First-principles data

Formula & Space group & Method & Elastic tensor component C$_{44}$ [GPa] & Poisson's ratio ν$_H$ in the Hill approximation & Longitudinal wave velocity of the polycrystalline aggregate [km s⁻¹] & Transverse elastic wave velocity in the polycrystal [km s⁻¹] & Elastic Debye temperature θ$_D$ [K] \\
\hline
MgCd$_2$Te$_3$ & I-4m2 & PET-OMat-S (machine-learned potential) & 17.53 & 0.338 & 3.243 & 1.603 & 162.7 \\